DFT results

Al2Ga3InN3P3 in P31m / MACE-MPA-0 (machine-learned potential) / c44: 40.54 GPa / ν_VRH: 0.278 / estimated Vickers hardness (empirical correlation): 6.900 GPa / longitudinal wave velocity of the polycrystalline aggregate: 5.790 km s⁻¹ / speed of sound (shear waves, polycrystal): 3.209 km s⁻¹ / Debye temperature from elastic constants: 422.4 K
AlMoNi2 in Fm-3m / PBE / c44: 99.59 GPa / ν_VRH: 0.404
AuCo2Sn in P-6m2 / SevenNet-l3i5 (machine-learned potential) / c44: 46.03 GPa / ν_VRH: 0.403
CdMg2SeTe2 in P3m1 / PET-MAD-S 1.6 (machine-learned potential) / c44: 12.94 GPa / ν_VRH: 0.338 / longitudinal wave velocity of the polycrystalline aggregate: 3.717 km s⁻¹ / speed of sound (shear waves, polycrystal): 1.840 km s⁻¹ / Debye temperature from elastic constants: 194.4 K
ordered InAs0.5Sb0.5 in P-4m2 / r2SCAN+D3(BJ) / c44: 31.80 GPa / ν_VRH: 0.296 / estimated Vickers hardness (empirical correlation): 3.679 GPa / longitudinal wave velocity of the polycrystalline aggregate: 3.861 km s⁻¹ / speed of sound (shear waves, polycrystal): 2.077 km s⁻¹ / Debye temperature from elastic constants: 219.0 K
Ti in Fm-3m / PBE / c44: 60.76 GPa / ν_VRH: 0.367 / longitudinal wave velocity of the polycrystalline aggregate: 5.708 km s⁻¹ / speed of sound (shear waves, polycrystal): 2.619 km s⁻¹ / Debye temperature from elastic constants: 338.7 K; vs experimental value: Ti (P63/mmc): Poisson's ratio = 0.34 (>99% purity), transverse speed of sound = 3.12 km/s; Ti (phase not stated): longitudinal speed of sound = 6070 m/s (polycrystal, 293 K, isotropic, unbounded solid); Ti (α, A3, P63/mmc): Debye temperature = 415 K
AlAs5Ga5Sb in P3m1 / PBEsol (remark: doubtful) / c44: 30.41 GPa / ν_VRH: 0.311 / estimated Vickers hardness (empirical correlation): 4.249 GPa / longitudinal wave velocity of the polycrystalline aggregate: 4.489 km s⁻¹ / speed of sound (shear waves, polycrystal): 2.349 km s⁻¹ / Debye temperature from elastic constants: 272.5 K
Li2TaSbO6 in R-3 / SevenNet-0 (machine-learned potential) / c44: 105.9 GPa / ν_VRH: 0.232 / longitudinal wave velocity of the polycrystalline aggregate: 6.378 km s⁻¹ / speed of sound (shear waves, polycrystal): 3.768 km s⁻¹ / Debye temperature from elastic constants: 561.7 K